DFT results

We ran r2SCAN+rVV10 on a C atom (in C2H6N; bonded to 3 H and N; one of 2 alike) of the adsorbed product of the step Hf(NMe2)4 → Hf(NMe2)3* + NMe2* on clean (110)-oriented GaAs surface (0.74 nm⁻² coverage) (remark: the product may have lower forms) and found that its shortest C-H bond distance is 1.09 angstrom, its length of the longest carbon–hydrogen bond is 1.11 angstrom, its length of the C–N bond is 1.44 angstrom and its z coordinate relative to the highest non-hydrogen atom of the slab without adsorbate is 2.4 angstrom.
We ran r2SCAN+rVV10 on a C atom (bonded to 3 H and C; 2.8 Å above the adsorbate-free surface's top heavy atom; one of 2 alike) of intact adsorbed tBuCOOH on clean (100)-oriented TiN surface (0.86 nm⁻² coverage) (remark: at best metastable, as a reacted form is lower) and found that its shortest C-H bond distance is 1.09 angstrom, its length of the longest carbon–hydrogen bond is 1.10 angstrom and its d(C–C) is 1.53 angstrom.
When a C atom (in C4H13N2Si; bonded to 3 H and N; C-N 1.45 Å) of reacted SiH(NMe2)3 (split into C4H13N2Si (on Si) and C2H6N (on Si)) on clean Si(100)-p(2×2) with buckled dimers (0.85 nm⁻² coverage) is calculated with r2SCAN+rVV10 (remark: other products may be lower), the shortest C-H bond distance is 1.09 angstrom, the length of the longest carbon–hydrogen bond is 1.10 angstrom and the z coordinate relative to the highest non-hydrogen atom of the slab without adsorbate is 2.5 angstrom.
We ran r2SCAN+rVV10 on a C atom (in C4H10Ga; bonded to 3 H and C; one of 2 alike) of reacted GaEt3 (split into C4H10Ga (on Co) and C2H5 (on Co)) on clean (0001) surface of cobalt (1.19 nm⁻² coverage) (remark: other products may be lower) and found that its shortest C-H bond distance is 1.09 angstrom, its length of the longest carbon–hydrogen bond is 1.10 angstrom, its d(C–C) is 1.53 angstrom and its z coordinate relative to the highest non-hydrogen atom of the slab without adsorbate is 3.7 angstrom.
When a C atom (in C4H10Al; bonded to 3 H and C; one of 2 alike) of reacted AlEt3 (split into C4H10Al (on O) and C2H5 (on Mo)) on Mo(110)-(2×1) with 0.5 ML of O in threefold hollow sites (0.89 nm⁻² coverage) is calculated with r2SCAN+rVV10 (remark: other products may be lower), the shortest C-H bond distance is 1.09 angstrom, the length of the longest carbon–hydrogen bond is 1.10 angstrom, the d(C–C) is 1.54 angstrom and the z coordinate relative to the highest non-hydrogen atom of the slab without adsorbate is 2.5 angstrom.
When a C atom (in CH3; bonded to 3 H, and to 2 Ir of the surface; one of 2 alike) of reacted SiMe3(NHSiMe3) (split into C4H13NSi2 (on Ir) and 2 × CH3 (on Ir)) on bare Ir(111) (coverage 0.98 per nm²) is calculated with r2SCAN+rVV10 (remark: other products may be lower), the shortest C-H bond distance is 1.09 angstrom, the length of the longest carbon–hydrogen bond is 1.26 angstrom, the shortest C(adsorbate)–Ir(surface) bond length is 2.14 angstrom, the longest C–Ir(surf) bond length is 2.19 angstrom and the z coordinate relative to the highest non-hydrogen atom of the slab without adsorbate is 1.9 angstrom.
When a C atom (in C2H6NSi; bonded to 3 H and N; one of 2 alike) of reacted SiH3(NMe2) (split into C2H6NSi (on Rh) and 3 × H (on Rh)) on clean (111) surface of rhodium (1.01 nm⁻² coverage) is calculated with r2SCAN+rVV10 (remark: other products may be lower), the shortest C-H bond distance is 1.09 angstrom, the length of the longest carbon–hydrogen bond is 1.10 angstrom, the length of the C–N bond is 1.45 angstrom and the z coordinate relative to the highest non-hydrogen atom of the slab without adsorbate is 4.2 angstrom.
We ran r2SCAN+rVV10 on a C atom (in C6H18HfN3; bonded to 3 H and N; one of 6 alike) of the adsorbed product of the step O-H* + Hf(NMe2)4 → O-Hf(NMe2)3* + HNMe2 on AlN(10-10), with one OH on each top Al and one H on each top N (coverage 1.08 per nm²) (remark: the surface is metastable, as it has a lower form; the product may have lower forms) and found that its shortest C-H bond distance is 1.09 angstrom, its length of the longest carbon–hydrogen bond is 1.10 angstrom, its length of the C–N bond is 1.45 angstrom and its z coordinate relative to the highest non-hydrogen atom of the slab without adsorbate is 2.6 angstrom.
When a C atom (bonded to 3 H and N; one of 2 alike) of intact adsorbed SiMe3(NMe2) on TiSi2(001) (Strukturbericht C54, clean surface) (0.64 nm⁻² coverage) is calculated with r2SCAN+rVV10 (remark: the thin slab distorts; the surface is metastable, as it has a lower form; a bond of the surface opens), the shortest C-H bond distance is 1.09 angstrom, the length of the longest carbon–hydrogen bond is 1.10 angstrom, the length of the C–N bond is 1.49 angstrom and the z coordinate relative to the highest non-hydrogen atom of the slab without adsorbate is 3.1 angstrom.
We ran r2SCAN+rVV10 on a C atom (in C6H18N3Sn; bonded to 3 H and N; C-N 1.41 Å) of reacted Sn(NMe2)4 (split into C6H18N3Sn (on Ru) and C2H6N (on Ru)) on Ru(0001)-(2×2) with 0.25 ML of O in hcp sites (0.99 nm⁻² coverage) (remark: other products may be lower) and found that its shortest C-H bond distance is 1.09 angstrom, its length of the longest carbon–hydrogen bond is 1.18 angstrom and its z coordinate relative to the highest non-hydrogen atom of the slab without adsorbate is 1.7 angstrom.
When a C atom (in C4H12NSi; bonded to 3 H and N; one of 2 alike) of the adsorbed product of the step O-H* + SiMe2(NMe2)2 → O-SiMe2(NMe2)* + HNMe2 on OH-terminated m-HfO2(-111) (terminal OH: 2.3 nm⁻², bridging OH: 2.3 nm⁻²) (0.76 nm⁻² coverage) is calculated with r2SCAN+rVV10 (remark: the product may have lower forms), the shortest C-H bond distance is 1.09 angstrom, the length of the longest carbon–hydrogen bond is 1.10 angstrom, the length of the C–N bond is 1.49 angstrom and the z coordinate relative to the highest non-hydrogen atom of the slab without adsorbate is 1.2 angstrom.
When a C atom (in C6H19BHfN3O2; bonded to 3 H and N; one of 6 alike) of the adsorbed product of the step B-O-H* + Hf(NMe2)4 → B-O-Hf(NMe2)3* + HNMe2 (earlier: BCl3 binds at O-H and loses Cl as HCl, then H2O replaces the grafted group's Cl with OH, releasing HCl (twice)) on SiO2(101) (α-cristobalite, single SiOH: 4.9 nm⁻²) (0.61 nm⁻² coverage) is calculated with r2SCAN+rVV10 (remark: the product may have lower forms), the shortest C-H bond distance is 1.09 angstrom, the length of the longest carbon–hydrogen bond is 1.10 angstrom, the length of the C–N bond is 1.45 angstrom and the z coordinate relative to the highest non-hydrogen atom of the slab without adsorbate is 5.0 angstrom.
When a C atom (in C3H9Si; bonded to 3 H and Si; C-Si 1.90 Å) of the adsorbed product of the step SiMe3Cl → SiMe3* + Cl* on clean α-Al2O3(0001) slab (0.73 nm⁻² coverage) is calculated with r2SCAN+rVV10 (remark: the product may have lower forms), the shortest C-H bond distance is 1.09 angstrom, the length of the longest carbon–hydrogen bond is 1.11 angstrom and the z coordinate relative to the highest non-hydrogen atom of the slab without adsorbate is 2.4 angstrom.
We ran r2SCAN+rVV10 on a C atom (bonded to 2 H and 2 C) of intact adsorbed (2,4-dimethylpentadienyl)(ethylcyclopentadienyl)ruthenium on bare W(110) (coverage 0.88 per nm²) (remark: partly dissociated, with a bond stretched by over 18%) and found that its shortest C-H bond distance is 1.09 angstrom, its length of the longest carbon–hydrogen bond is 1.11 angstrom, its lower end of the C–C bond-length range is 1.49 angstrom, its longest C–C bond length is 1.53 angstrom and its z coordinate relative to the highest non-hydrogen atom of the slab without adsorbate is 3.4 angstrom.
When a C atom (in C12H13Ru; bonded to 2 H and 2 C; one of 2 alike) of reacted (benzene)(1,3-cyclohexadiene)ruthenium (split into C12H13Ru (on Al and Ru) and H (on Ru)) on clean (110)-oriented RuAl surface (1.00 nm⁻² coverage) is calculated with r2SCAN+rVV10 (remark: other products may be lower), the shortest C-H bond distance is 1.09 angstrom, the length of the longest carbon–hydrogen bond is 1.10 angstrom, the lower end of the C–C bond-length range is 1.51 angstrom, the longest C–C bond length is 1.53 angstrom and the z coordinate relative to the highest non-hydrogen atom of the slab without adsorbate is 4.7 angstrom.
When a C atom (bonded to 3 H and C; one of 6 alike) of gaseous bis(tert-butyl)tellurium (Te(tBu)2) (gas phase, single molecule) is calculated with r2SCAN+rVV10, the shortest C-H bond distance is 1.09 angstrom, the length of the longest carbon–hydrogen bond is 1.10 angstrom and the d(C–C) is 1.53 angstrom.
When a C atom (in C6H18HfN3; bonded to 3 H and N; one of 6 alike) of the adsorbed product of the step S-H* + Hf(NMe2)4 → S-Hf(NMe2)3* + HNMe2 on zinc-blende ZnS(110), with one H2S for each top Zn, a third of them split into SH and H (coverage 0.82 per nm²) is calculated with r2SCAN+rVV10 (remark: the surface is metastable, as it has a lower form; the product may have lower forms), the shortest C-H bond distance is 1.09 angstrom, the length of the longest carbon–hydrogen bond is 1.10 angstrom, the length of the C–N bond is 1.44 angstrom and the z coordinate relative to the highest non-hydrogen atom of the slab without adsorbate is 3.6 angstrom.
We ran r2SCAN+rVV10 on a C atom (bonded to 3 H and C; 2.1 Å above the adsorbate-free surface's top heavy atom) of intact adsorbed InEt3 on bare amorphous InGaZnO4 (coverage 0.86 per nm²) (remark: one small patch, and a learned potential made the glass; at best metastable, as a reacted form is lower) and found that its shortest C-H bond distance is 1.09 angstrom, its length of the longest carbon–hydrogen bond is 1.10 angstrom and its d(C–C) is 1.53 angstrom.
When a C atom (bonded to 3 H and N; the higher in binding energy of 2 such; one of 2 alike) of gaseous bis(1-dimethylamino-2-methyl-2-propoxo)germanium (Ge(dmamp)2) (gas phase, single molecule) is calculated with r2SCAN+rVV10, the shortest C-H bond distance is 1.09 angstrom, the length of the longest carbon–hydrogen bond is 1.10 angstrom and the length of the C–N bond is 1.46 angstrom.